First-principles data

Calculations on the Fe$_2$IrAg$_4$Au$_5$(102) surface (P4/mmm, #123) with r2SCAN yield a WF of 4.46 eV.

With r2SCAN+rVV10, we obtain for BiCuO2 (P21/m) a r2SCAN phonon thermal conductivity in the a direction at 300 K from Boltzmann transport theory of 5.84 W/mK, a lattice thermal conductivity along the b axis at 300 K (BTE, r2SCAN) of 6.86 W/mK, a κ$_L$ along c at 300 K (r2SCAN-BTE) of 4.08 W/mK, a phonon MFP at 50% of cumulative κ$_L$ at 300 K from the Boltzmann transport equation with r2SCAN of 50.7 nm, an average LTC at 300 K excluding isotope scattering, from r2SCAN Boltzmann transport calculations of 5.36 W/mK and a four-phonon contribution to the total scattering rate of heat-carrying phonons at 300 K (BTE, r2SCAN) of 8.6 %.

With r2SCAN+rVV10, we obtain for Hg$_2$CdSe$_2$S (Cmc2$_1$, #36) a bulk modulus of 56 GPa.

Calculations on spinel MgRh$_2$O$_4$ with r2SCAN+rVV10 yield a mass per unit volume of 6.31 g/cm³, an E$_{compound}$ − E$_{competing}$ phases of 13 meV atom⁻¹ and an atomization energy per atom of 5.06 eV atom⁻¹.

With r2SCAN+rVV10, we obtain for the Y$_2$Ge$_2$O$_7$(001) surface (P4$_3$2$_1$2, #96) an ionization potential (IP) of 5.96 eV.

With r2SCAN, we obtain for the (10-1) surface of Pb3Bi2Te6 (C2/m) an E$_{surf}$ of 0.16 J m⁻².

With r2SCAN with the gap of HSE06, with independent particles, we obtain for Ag$_3$SnGe$_3$SiP$_6$ (Fmm2, #42) (gap: HSE06, wavelength: 365, period: 100, width: 27, height: 150) an index of refraction of the film at 365 nm of 4.06 and a film extinction coefficient at 365 nm of 2.47.

With HSE06, we obtain for Li$_3$AuCdAlAs$_3$ (C222$_1$, #20) a formation energy from the elements of -0.57 eV atom⁻¹.

With r2SCANh, we obtain for BeCdAs$_4$ (F222, #22) a V/N of 21.4 Å³ per atom.

Calculations on BaLaCuTe$_3$ (Pnma, #62) (temperature: 300) with r2SCAN yield a lattice contribution to the thermal conductivity at 300 K, maximized over direction (Boltzmann equation, r2SCAN functional) of 1.31 W/mK, an average LTC at 300 K excluding isotope scattering, from r2SCAN Boltzmann transport calculations of 1.04 W/mK, a four-phonon contribution to the total scattering rate of heat-carrying phonons at 300 K (BTE, r2SCAN) of 7.4 %, a phonon MFP at 50% of cumulative κ$_L$ at 300 K from the Boltzmann transport equation with r2SCAN of 16.1 nm, a r2SCAN phonon thermal conductivity in the a direction at 300 K from Boltzmann transport theory of 0.94 W/mK and a lattice thermal conductivity along the b axis at 300 K (BTE, r2SCAN) of 1.31 W/mK.

With r2SCAN+rVV10, we obtain for YCo$_4$Sn$_3$Sb$_9$ (R3, #146) (temperature: 300) a lattice contribution to the thermal conductivity at 300 K, maximized over direction (Boltzmann equation, r2SCAN functional) of 0.86 W/mK, an average LTC at 300 K excluding isotope scattering, from r2SCAN Boltzmann transport calculations of 0.85 W/mK, a four-phonon contribution to the total scattering rate of heat-carrying phonons at 300 K (BTE, r2SCAN) of 22.2 %, a phonon MFP at 50% of cumulative κ$_L$ at 300 K from the Boltzmann transport equation with r2SCAN of 4.3 nm, a r2SCAN phonon thermal conductivity in the a direction at 300 K from Boltzmann transport theory of 0.86 W/mK and a lattice thermal conductivity along the b axis at 300 K (BTE, r2SCAN) of 0.86 W/mK.

With r2SCAN+U, we obtain for NaTaMoO$_6$ (P1, #1) a bulk modulus of 91 GPa.

With r2SCAN, we obtain for the CdPt$_3$O$_6$(021) surface (Cmmm, #65) an ionization potential (IP) of 5.66 eV.

With r2SCAN+rVV10, we obtain for TlNbI$_3$Br$_2$Cl (P1, #1) a V/N of 35.7 Å³ per atom.

Calculations on the Mg$_2$Ti$_6$Zn(001) surface (I4/mmm, #139) with r2SCAN+rVV10 yield an E$_{surf}$ of 1.14 J m⁻².

With strained cells' stresses (r2SCAN+rVV10), we obtain for Pb$_2$SnGeTe$_4$ (Cm, #8) (temperature: 600, bands: hse06, carriers: electrons, doping: 19) a P-wave modulus M as provided to AMSET of 63 GPa.

With r2SCAN+rVV10, we obtain for PtSnS$_4$ (P2/m, #10) a V/N of 20.9 Å³ per atom.

With r2SCAN+rVV10, we obtain for the (201) surface of K3NaMg2Si2O8 (P-4) (remark: may be polar) an E$_{surf}$ of 1.03 J m⁻².

Calculations on Hf$_3$Mn (Cmcm, #63) with r2SCAN yield a maximum local magnetic moment of 3.45 μ_B, a magnetic polarization J of 0.00 T, an abs((N_↑ − N_↓)/(N_↑ + N_↓)) at E$_F$ of 0.00 % and an energy by which FM order is favored over the best competing order of -26 meV per magnetic atom.

With r2SCAN+rVV10, we obtain for BiSb$_3$Te$_6$ (R$\bar{3}$m, #166) a mass per unit volume of 6.66 g/cm³, an E$_{compound}$ − E$_{competing}$ phases of 1 meV atom⁻¹ and an atomization energy per atom of 2.76 eV atom⁻¹.

With Boltzmann equation in PET-MAD, on a structure that the potential relaxed and DFT didn't, we obtain for CoGa$_3$O$_6$ (R$\bar{3}$, #148) (temperature: 300) a wave-like tunneling fraction of κ$_L$ at 300 K from the Boltzmann transport equation with a machine learning potential of 7.48 %, a fraction of the scattering of heat-carrying phonons arising from four-phonon (4ph) processes at 300 K in a Boltzmann transport calculation with a machine learning interatomic potential (MLIP) of 4.5 %, a MLIP-BTE mean free path Λ$_{50}$ at 50% thermal conductivity accumulation at 300 K of 60.6 nm, an a-axis lattice thermal conductivity at 300 K (BTE, machine-learned potential) of 10.58 W/mK, a MLIP-based phonon thermal conductivity in the b direction at 300 K from Boltzmann transport theory of 10.58 W/mK and a phonon thermal conductivity along the c axis at 300 K from the BTE with an ML potential of 8.70 W/mK.

Calculations on AlSbO$_4$ (Cmmm, #65) with Slack's formula on r2SCAN's elastic constants yield a lattice thermal conductivity at 300 K from the Slack model of 41.0 W/mK.

Calculations on Ti$_2$V$_7$Ag$_3$Cd$_4$ (P4/mmm, #123) with PBEsol yield a mass per unit volume of 8.08 g/cm³, an E$_{compound}$ − E$_{competing}$ phases of 15 meV atom⁻¹ and a DOS at E$_F$ of 1.09 per eV per atom.

With r2SCAN, we obtain for RuRh$_3$In$_4$ (Im$\bar{3}$m, #229) (spin-orbit: if heavy) a phonon-limited resistivity at 300 K along the most conductive direction (r2SCAN, with any spin-orbit correction) of 3.81 μΩ cm, a ratio of worst-direction to best-direction resistivity in r2SCAN, after any SOC correction of 1.00, a r2SCAN Ziman electron-phonon resistivity at 77 K, SOC-corrected where applicable of 0.62 μΩ cm, a phonon-limited TCR at 300 K (r2SCAN, including any SOC correction) of 0.357 % per K, a Drude transport lifetime τ$_{tr}$ at T = 300 K of 70.8 fs and an intraband plasma energy at the r2SCAN level of 4.26 eV.

Calculations on ZnWN$_2$ (P3m1, #156) (temperature: 300) with Boltzmann equation in PET-MAD, on a structure that the potential relaxed and DFT didn't yield a wave-like tunneling fraction of κ$_L$ at 300 K from the Boltzmann transport equation with a machine learning potential of 0.39 %, a fraction of the scattering of heat-carrying phonons arising from four-phonon (4ph) processes at 300 K in a Boltzmann transport calculation with a machine learning interatomic potential (MLIP) of 6.5 %, a MLIP-BTE mean free path Λ$_{50}$ at 50% thermal conductivity accumulation at 300 K of 49.0 nm, an a-axis lattice thermal conductivity at 300 K (BTE, machine-learned potential) of 36.75 W/mK, a MLIP-based phonon thermal conductivity in the b direction at 300 K from Boltzmann transport theory of 36.75 W/mK and a phonon thermal conductivity along the c axis at 300 K from the BTE with an ML potential of 9.99 W/mK.

With r2SCAN, we obtain for LaY3NiTe4 (R3m) a V/N of 27.8 Å³ per atom.

With r2SCAN+rVV10, we obtain for Sr$_8$Ga$_2$O (C2/m, #12) a V/N of 39.0 Å³ per atom.

With r2SCAN+rVV10, we obtain for In$_4$Se$_3$ (Pnnm, #58) (temperature: 300) a lattice contribution to the thermal conductivity at 300 K, maximized over direction (Boltzmann equation, r2SCAN functional) of 1.23 W/mK, an average LTC at 300 K excluding isotope scattering, from r2SCAN Boltzmann transport calculations of 0.85 W/mK, a four-phonon contribution to the total scattering rate of heat-carrying phonons at 300 K (BTE, r2SCAN) of 15.0 %, a phonon MFP at 50% of cumulative κ$_L$ at 300 K from the Boltzmann transport equation with r2SCAN of 30.3 nm, a r2SCAN phonon thermal conductivity in the a direction at 300 K from Boltzmann transport theory of 0.55 W/mK and a lattice thermal conductivity along the b axis at 300 K (BTE, r2SCAN) of 0.75 W/mK. When In4Se3 (Pnnm) is measured, the thermal conductivity is 1 W/(m K) (polycrystal, 298 K, spark plasma sintered, micron-sized grains).

With r2SCAN, we obtain for the BaPt$_3$Ge$_2$(20$\bar{2}$1) surface (P6/mmm, #191) (remark: perhaps lowered by a distortion) an E$_{surf}$ of 0.47 J m⁻².

With Boltzmann equation in r2SCAN+U, with H's mass set to 16, we obtain for MoO(OH) (Pmn21) (temperature: 300, mass of: H, mass: 16.0) (remark: without scattering by spins) an average lattice thermal conductivity at 300 K (BTE, r2SCAN+U) with the atomic mass of one element changed of 26.52 W/mK, a maximum directional κ$_{lat}$ at T = 300 K from the phonon BTE with r²SCAN+U force constants and an artificial mass for one element of 28.33 W/mK, a lattice thermal conductivity along the least conductive direction at 300 K (BTE, r2SCAN+U, atomic mass of one element modified) of 24.97 W/mK, a lattice thermal conductivity anisotropy ratio κ$_{max}$/κ$_{min}$ at 300 K (BTE, r2SCAN+U, one element's mass changed) of 1.13, an average κ$_L$ without isotope scattering at 300 K (r2SCAN+U BTE, one element's mass changed) of 27.71 W/mK and an a-axis phonon thermal conductivity κ$_{ph}$ at T = 300 K (Boltzmann transport, r2SCAN with Hubbard U, one element's mass artificially changed) of 26.26 W/mK.

Calculations on Dy$_3$Au$_3$Sb$_4$ (I$\bar{4}$3d, #220) with r2SCAN yield a mass per unit volume of 10.79 g/cm³ and an E$_{compound}$ − E$_{competing}$ phases of -48 meV atom⁻¹.

With r2SCAN, for the best-conducting or the mean polarisation, we obtain for RbB$_4$N$_4$ (P$\bar{6}$m2, #187) a photon energy at which the interband ε$_2$ reaches 1 for the best-conducting or the mean polarization of 5.29 eV and a lowest plasmon energy for the electric field along the most conductive direction or averaged over directions of 1.73 eV.